Crystal, Symmetry, System, Theory, Remark, Result
orthorhombic NbWCN, Amm2, -, r2SCAN, -, density of states N(E) averaged over approximately E_F ± 0.2 eV 0.110 states/eV per atom
tetragonal Ti2Rh, I4/mmm, -0.5% (100) biaxial strain, HSE06, -, density of states N(E) averaged over approximately E_F ± 0.2 eV 0.323 states/eV per atom; average band velocity magnitude at E_F 5.502 10⁵ m/s; energy difference ΔE with respect to the unstrained lattice 0.830 meV/atom; mean biaxial stress (tension positive) -1.804 GPa
orthorhombic NbMo5, Cmmm, -, LDA, -, density of states N(E) averaged over approximately E_F ± 0.2 eV 0.544 states/eV per atom
trigonal WAlC2, P3m1, -, optB88-vdW, -, density of states N(E) averaged over approximately E_F ± 0.2 eV 0.467 states/eV per atom; average band velocity magnitude at E_F 3.011 10⁵ m/s
tetragonal BaCuSn, P4/nmm, constrained to the CaCuSn lattice, r2SCAN, doubtful, density of states N(E) averaged over approximately E_F ± 0.2 eV 0.465 states/eV per atom
tetragonal Mg2Ti2Pd, I4/mmm, -, r2SCAN, -, density of states N(E) averaged over approximately E_F ± 0.2 eV 1.100 states/eV per atom
tetragonal LaY2Cd, P4/mmm, -, rev-vdW-DF2, -, density of states N(E) averaged over approximately E_F ± 0.2 eV 1.314 states/eV per atom; average band velocity magnitude at E_F 2.533 10⁵ m/s
Cr3N, P6322, "-4.5% biaxial strain in the (0001) plane, other dimensions held", HSE06, -, density of states N(E) averaged over approximately E_F ± 0.2 eV 0.542 states/eV per atom; energy difference ΔE with respect to the unstrained lattice 105.1 meV/atom; mean biaxial stress (tension positive) -43.49 GPa
tetragonal TaZn2Al, P4/mmm, -, r2SCAN, -, density of states N(E) averaged over approximately E_F ± 0.2 eV 0.214 states/eV per atom
WRh3, P63/mmc, -, rev-vdW-DF2, -, density of states N(E) averaged over approximately E_F ± 0.2 eV 0.762 states/eV per atom
orthorhombic Nb2AsP, Imm2, -, HSE06, -, density of states N(E) averaged over approximately E_F ± 0.2 eV 0.122 states/eV per atom
tetragonal V5Mo3, P4/mmm, constrained to the Ta5Mo3 lattice, HSEsol+SOC, -, density of states N(E) averaged over approximately E_F ± 0.2 eV 1.114 states/eV per atom